Computed values

At the harmonic transition-state theory on rev-vdW-DF2 level, the decomposition of surface-bound CH<sub>3</sub>O to surface-bound HCHO and hydrogen adatom on Ir(100) (remark: this method missed its lab check on barriers) shows a lg(k<sub>fwd</sub>/s⁻¹) at 200 °C of 8.1, a lg(k<sub>fwd</sub>/s⁻¹) at 300 °C of 8.9, a lg(k<sub>fwd</sub>/s⁻¹) at 400 °C of 9.5 and a log10 of the backward rate constant in site⁻¹ s⁻¹ at 300 °C and unit coverages of 4.4.